DFT results

With PET-MAD-S 1.6 (machine-learned potential), we obtain for BaZnIn3 (space group I-4m2) a lowest optical phonon at the zone centre (negative if imaginary) of 16.23 cm⁻¹. Calculations on Mg3GeC2N6 (space group C2/m) with HLE17 yield a mean electron mass of 0.73 electron masses. With PBEsol, we obtain for Li2Sr2BrCl5 (space group P1) a shear modulus (Hill average) of 9.94 GPa, a Young's modulus (Hill average) of 25.38 GPa, a Poisson's ratio (Hill average) of 0.277, a longitudinal speed of sound in a polycrystal of 3.275 km/s and a transverse speed of sound in a polycrystal of 1.820 km/s. With HSE06, we obtain for MgHgZn3S3Te2 (space group Cm) a density of 5.125 g/cm³, a mean distance to the nearest neighbour of 2.453 Å, a lattice constant a of 13.70 Å, a lattice constant b of 4.144 Å, a lattice constant c of 10.15 Å and a β of the conventional cell of 119.7 °. With HSE06, we obtain for MgNb2Ti (space group P4/mmm) (on the lattice of MgZr2Ti) a calculated band gap of 0.0 eV. With HSE06, we obtain for FrAuS (space group Cmcm) a calculated smallest direct gap of 2.248 eV. With r2SCAN+D3(BJ), we obtain for monoclinic arsenic tritelluride (-4.5% uniaxial strain along [001], other dimensions held) a calculated smallest direct gap of 0.623 eV. When unstrained As2Te3 (monoclinic, C2/m) is measured, the band gap is 1.0 eV (0 K). With PBEsol, we obtain for NaMg2AlS4 (space group I-42m) (+1.2% biaxial strain in the (100) plane) an energy relative to the unstrained cell of 1.193 meV/atom and a mean in-plane stress, positive in tension of 0.700 GPa. Calculations on NbNi4Ga (space group C2/m) with BLYP yield a calculated band gap of 0.0 eV. Calculations on BaP4 (space group P21/c) with PBEsol yield a bulk modulus of 39 GPa. With SevenNet-0 (machine-learned potential), we obtain for Ba2HfTaO6 (space group Fm-3m) a lowest optical phonon at the zone centre (negative if imaginary) of 94.43 cm⁻¹. With PET-OMat-S (machine-learned potential), we obtain for ScInAl2N4 (space group C2/m) (at 6 GPa) a volume of 10 Å³ per atom.